Computed values

RPBE ΔSCF on r²SCAN+rVV10 geometries gives an N atom (bonded to N and O, and to 2 W of the surface) of intact adsorbed N2O on adsorbate-free W(110) (0.88 nm⁻² coverage) (remark: its lab check passed, but had no case like this; at best metastable, as a reacted form is lower) a core-level N 1s binding energy (from the Fermi level, calibrated to one measured line) of 399.91 eV.
HSE06 ΔSCF on r²SCAN+rVV10 geometries gives an N atom (bonded to 2 C and Si, and to Zn of the surface) of intact adsorbed SiMe3(NMe2) on fluorinated ZnO(10-10) (wurtzite) with F at 11.9 per nm² (0.75 nm⁻² coverage) (remark: its lab check passed, but had no case like this; the surface is metastable, as it has a lower form; a bond of the surface opens) a core-level N 1s binding energy (from the vacuum level of the adsorbate-free surface, calibrated to one measured line) of 406.24 eV.
PBEsol ΔSCF on r²SCAN+rVV10 geometries predicts that an N atom (bonded to 2 C and Si) of intact adsorbed SiH2(NMe2)2 on amorphous HfO2 with 6.7 OH per nm² (coverage 0.84 per nm²) (remark: its lab check passed, but had no case like this; one small patch, and a learned potential made the glass) has a core-level N 1s binding energy (from the vacuum level of the adsorbate-free surface, calibrated to one measured line) of 403.47 eV.
PBEsol ΔSCF on r²SCAN+rVV10 geometries gives an N atom (in C6H16NSi; bonded to 2 C and Si, and to Ga of the surface) of reacted SiH3(NiPr2) (split into C6H16NSi (on Ga and N) and H (on Ga)) on clean GaN(10-10) (1.01 nm⁻² coverage) (remark: its lab check passed, but had no case like this; other products may be lower) a core-level N 1s binding energy (from the vacuum level of the adsorbate-free surface, calibrated to one measured line) of 404.53 eV and a core-level N 1s binding-energy shift (relative to the substrate's own line) of 2.45 eV.
HSE06 ΔSCF on r²SCAN+rVV10 geometries gives an N atom (bonded to 2 C and Hf; one of 2 alike) of intact adsorbed Hf(NMe2)4 on Ge(100)-p(2×2) (clean, buckled dimers) (0.78 nm⁻² coverage) (remark: its lab check passed, but had no case like this) a core-level N 1s binding energy (from the vacuum level of the adsorbate-free surface, calibrated to one measured line) of 403.02 eV.
HSE06 ΔSCF on r²SCAN+rVV10 geometries predicts that a surface N atom (bonded to 3 Si; 2.0 Å below the adsorbate-free surface's top heavy atom; one of 3 alike) beside intact adsorbed HNMe2 on pristine β-Si3N4(10-10) (0.76 nm⁻² coverage) (remark: its lab check passed, but had no case like this; a bond of the surface opens) has a core-level N 1s binding energy (from the vacuum level of the adsorbate-free surface, calibrated to one measured line) of 403.31 eV and a core-level N 1s binding-energy shift (relative to the substrate's own line) of -0.28 eV.
r²SCAN ΔSCF predicts that an added N atom (bonded to 2 Hf at 2.01 to 2.08 Å and 2 Zr at 2.07 to 2.40 Å; 4.0 Å into the orthorhombic Hf0.5Zr0.5O2 from the electrode's outer plane that the polarization points towards) at N on O's site (4.0 Å into the orthorhombic Hf0.5Zr0.5O2 from the electrode's outer plane that the polarization points towards) in a stack of TiN(111)–orthorhombic Hf0.5Zr0.5O2–TiN(111) sandwich structure with its oxygen content raised by 5.6 atoms/nm² (remark: atoms' shifts narrowly missed their lab check; one small model of the interface; the oxide has a head-to-head domain wall) has a core-level N 1s binding energy (from the Fermi level, calibrated to one measured line) of 396.73 eV and a core-level N 1s binding-energy shift (relative to the mean line inside the electrode without the defect) of -0.24 eV.
r²SCAN ΔSCF on HSE06 geometries gives an N atom (bonded to 3 Si at 1.71 to 1.89 Å; 2.4 Å from the defect's centre; 1.1 Å into the amorphous SiO2 from the interface at the Si face (0001) of 4H-SiC) at interstitial H (charge -1; 2.1 Å into the amorphous SiO2 from the interface at the Si face (0001) of 4H-SiC) in a stack of 4H-SiC substrate with its polar faces covered by nitrided SiO2 (remark: atoms' shifts narrowly missed their lab check; one small model of the interface) a core-level N 1s binding energy (from the valence band maximum of 4H-SiC, calibrated to one measured line) of 394.77 eV.
PBEsol ΔSCF on r²SCAN+rVV10 geometries predicts that a surface N atom (bonded to 5 Ti, and to Ti of the adsorbate; 0.1 Å above the adsorbate-free surface's top heavy atom) beside intact adsorbed TiBr4 on bare TiN(100) (coverage 0.86 per nm²) (remark: its lab check passed, but had no case like this) has a core-level N 1s binding energy (from the Fermi level, calibrated to one measured line) of 397.79 eV and a core-level N 1s binding-energy shift (relative to the substrate's own line) of 0.36 eV.
r²SCAN ΔSCF on r²SCAN+rVV10 geometries predicts that an N atom (in C8H22N2Si; bonded to 2 H, C and Si) of reacted SiH2(NHtBu)2 (turned into C8H23N2Si (with H from the slab, on Ru)) on H-covered Ru(0001) (θ = 1 ML, fcc sites) (0.63 nm⁻² coverage) (remark: its lab check passed, but had no case like this; other products may be lower) has a core-level N 1s binding energy (from the Fermi level, calibrated to one measured line) of 400.88 eV.
HSE06 ΔSCF on r²SCAN+rVV10 geometries gives an N atom (in a molecule with no bond to the surface; bonded to H and 2 Si) of intact adsorbed SiMe3(NHSiMe3) on clean MgO(100) (0.71 nm⁻² coverage) (remark: its lab check passed, but had no case like this) a core-level N 1s binding energy (from the vacuum level of the adsorbate-free surface, calibrated to one measured line) of 402.70 eV.
RPBE ΔSCF on r²SCAN+rVV10 geometries gives a surface N atom (bonded to 5 Ta, and to Si of the adsorbate; 0.6 Å below the adsorbate-free surface's top heavy atom) beside intact adsorbed SiH2(NHtBu)2 on distorted form of the adsorbate-free c-TaN(100) surface (0.65 nm⁻² coverage) (remark: its lab check passed, but had no case like this; the thin slab distorts; the surface is metastable, as it has a lower form; the slab is probably too thin, so it may be 0.4 eV off) a core-level N 1s binding energy (from the Fermi level, calibrated to one measured line) of 398.10 eV and a core-level N 1s binding-energy shift (relative to the substrate's own line) of -0.35 eV.